gaseous As(NH2)(NHtBu)2, name: aminobis(tert-butylamino)arsine; binary-encounter-Bethe (BEB) theory on Hartree-Fock orbitals with an ωB97M-V threshold (remark: not checked against measurements); electron ionization (EI) cross-section peak energy: 76 eV
gaseous ZnEt(iBu), name: ethyl(isobutyl)zinc; binary-encounter-Bethe (BEB) theory on G0W0 levels//ωB97X-D3(BJ) (remark: not checked against measurements); electron ionization (EI) cross-section peak energy: 76 eV
gaseous SeMe(vinyl), name: methyl(vinyl)selenium; binary-encounter-Bethe (BEB) theory on G0W0 levels//ωB97X-D3(BJ) (remark: not checked against measurements); electron ionization (EI) cross-section peak energy: 66 eV
gaseous SiMe2(NHtBu), name: (tert-butylamido)dimethylsilicon; binary-encounter-Bethe (BEB) theory on G0W0 levels//ωB97X-D3(BJ) (remark: not checked against measurements); electron ionization (EI) cross-section peak energy: 70 eV